DFT results

Ru4Rh3 (P6_3/m), neutral V(Ru) (next to 5 Rh and 7 Ru), supercell size: 28 atoms, chemical potential limit: Ru-rich / hybrid DFT (HSE06) (remark: doubtful: it includes the strain energy of another functional's geometry) / formation energy: 2.43 eV
Mg2CdTeO6 (R3), neutral V(Cd), 40-atom supercell, elemental reference states / PBEsol+D3(BJ) (remark: doubtful: it includes the strain energy of another functional's geometry) / formation energy: 5.76 eV
NbPd6Cu (P4/mmm), neutral Cu(Pd) (next to 4 Cu and 8 Pd), 32-atom supercell, elemental reference states / DFT-PBEsol / formation energy: 0.06 eV
Ga6AlAs7 (C2), neutral F(i), 56-atom supercell, elemental reference states / DFT (LDA) (remark: doubtful: it includes the strain energy of another functional's geometry) / formation energy: -2.73 eV
HfPd2Au (P4/mmm), neutral Pd(Hf), 32-atom supercell, elemental reference states / r²SCAN+SOC (remark: doubtful: it includes the strain energy of another functional's geometry) / formation energy: 1.69 eV
YWN3 (Pmc2_1), neutral V(N) (site 1 of 3), 30-atom supercell, elemental reference states / PET-OMat-S (machine-learned potential) / formation energy: 2.11 eV
Cd4Zn2S3Te3 (P3m1), neutral Cd(i), 36-atom supercell, elemental reference states / TM (remark: doubtful: it includes the strain energy of another functional's geometry) / formation energy: 1.64 eV
HfMoSb (I4/mmm), neutral Mo(Hf), 30-atom supercell, elemental reference states / hybrid DFT (HSE06) (remark: doubtful: it includes the strain energy of another functional's geometry) / formation energy: 2.39 eV
Rh2MoO6 (P42/mnm), neutral O interstitial, 36-atom cell, from the pure elements / DFT (r2SCAN) / formation energy: 2.45 eV
VNbW2O10 (P4mm), neutral antisite vanadium on the W sublattice, 28-atom supercell, elemental reference states / vdW-DF-cx (remark: doubtful: it includes the strain energy of another functional's geometry) / formation energy: -1.93 eV
Sc3FeGa3Sn2 (P-62m), neutral Ga(Sc), 27-atom supercell, elemental reference states / DFT (r2SCAN) / formation energy: 2.39 eV
LiCuIn2Se4 (I-42m), neutral In vacancy, 32-atom cell, from the pure elements / r²SCAN+rVV10 / formation energy: 3.95 eV
Ba4Sr5Ir (I4/mmm), neutral Sr vacancy (14-fold site), 30-atom cell, from the pure elements / hybrid DFT (HSE06) (remark: doubtful: it includes the strain energy of another functional's geometry) / formation energy: 1.54 eV
NiCu6Zn (P4/mmm), neutral H(i), 32-atom supercell, elemental reference states / SevenNet-0 (machine-learned potential) / formation energy: 0.21 eV
TiCu3Zn4 (P4/mmm), neutral Zn(Ti), 32-atom supercell, elemental reference states / DFT (r2SCAN) / formation energy: 0.63 eV
Ga6P4SbAs (C222), neutral As(P) (site 2 of 2), 48-atom supercell, elemental reference states / DFT (LDA) (remark: doubtful: it includes the strain energy of another functional's geometry) / formation energy: 0.06 eV
Mg2Cd3ZnTe6 (Cm), neutral V(Mg) (site 2 of 2), 36-atom supercell, elemental reference states / r²SCAN+D3(BJ)-ATM / formation energy: 4.07 eV
Ti3VTe8 (R-3m), neutral Ti vacancy, 24-atom cell, from the pure elements / PET-OMat-S (machine-learned potential) (remark: doubtful: it includes the strain energy of another functional's geometry) / formation energy: 3.38 eV
Ti2Al (P63/mmc), neutral Ti vacancy (14-fold site), 36-atom cell, Al-rich / DFT (LDA) (remark: doubtful: it includes the strain energy of another functional's geometry) / formation energy: 1.98 eV
BaAuIn2Ge (I4mm), neutral In-on-Au antisite, 25-atom cell, from the pure elements / PET-OMat-S (machine-learned potential) / formation energy: 1.05 eV
CuTi2O5 (C2/c), neutral O vacancy (2-fold site), 32-atom cell, from the pure elements / hybrid DFT (HSE06) (remark: doubtful: it includes the strain energy of another functional's geometry) / formation energy: 4.75 eV
Mg3Ag12Al (P4/mmm), neutral Al interstitial, 32-atom cell, from the pure elements / MACE-MPA-0 (machine-learned potential) / formation energy: 1.93 eV
SrPd2Ga (R-3m), neutral Sr vacancy (16-fold site), 48-atom cell, from the pure elements / PET-OMAD-S (machine-learned potential) / formation energy: 1.59 eV
PbSnSSe (P2_1/m), neutral S(Pb), 32-atom supercell, elemental reference states / hybrid DFT (HSE06) (remark: doubtful: it includes the strain energy of another functional's geometry) / formation energy: 2.76 eV
BaRhCu2 (R3m), neutral Rh-on-Cu antisite (site 2 of 2), 32-atom cell, from the pure elements / DFT (r2SCAN) / formation energy: -0.13 eV
LiLa2SbO6 (P2_1/c), neutral H(i), 40-atom supercell, elemental reference states / DFT (r2SCAN) / formation energy: 2.28 eV
Ni2Cu3Al3 (P-62m), neutral Cu vacancy, 24-atom cell, from the pure elements / DFT (LDA) (remark: doubtful: it includes the strain energy of another functional's geometry) / formation energy: 1.21 eV
TaMo3Ge4Si4 (Pm), neutral C(i), 24-atom supercell, elemental reference states / TM (remark: doubtful: it includes the strain energy of another functional's geometry) / formation energy: 2.56 eV
BaMnAs2O8 (C2/m), neutral O vacancy (site 1 of 3), 36-atom cell, from the pure elements / r²SCAN+rVV10 (remark: not the ground state; doubtful: it includes the strain energy of another functional's geometry) / formation energy: 2.58 eV
Y8Pt3PSe4 (R-3m), neutral Pt(i), 32-atom supercell, elemental reference states / optPBE-vdW (remark: doubtful: it includes the strain energy of another functional's geometry) / formation energy: 1.39 eV
Ti10VSb5 (C2), neutral Sb vacancy (next to 10 Ti), 32-atom cell, from the pure elements / MS-PBEl (remark: doubtful: it includes the strain energy of another functional's geometry) / formation energy: 3.92 eV
ZrTiMoCu (F-43m), neutral Ti-on-Mo antisite, 32-atom cell, from the pure elements / DFT (LDA) (remark: doubtful: it includes the strain energy of another functional's geometry) / formation energy: 0.36 eV